Simulation summary

## Zr3PdZn2 (P4/mmm)
r2SCAN results
unit-cell parameter a: 3.331 angstrom
lattice parameter c: 9.950 angstrom
density: 7.685 g/cm³
mean nearest-neighbour (NN) spacing: 2.877 angstrom
average distance between Zr and its 8 nearest neighbours: 2.880 angstrom

## K3MgCdBiO6 (C2)
HSE06 results
computed lowest direct band-gap energy E_dir: 3.080 eV